Calculated properties

r²SCAN gives Sc migration by the vacancy mechanism in ZrN (Fm-3m) (on Zr's site, paired with a vacancy of Zr) (remark: not checked against measurements) a solute–vacancy binding enthalpy at 0 K (positive when the pair is bound) of 0.01 eV.

PBEsol on r2SCAN geometries gives Na migration by the vacancy mechanism in VN (P-6m2) (on V's site, paired with a vacancy of V) (remark: not checked against measurements; a structure wasn't relaxed in its final electronic state) a solute–vacancy binding enthalpy at 0 K (positive when the pair is bound) of 0.58 eV.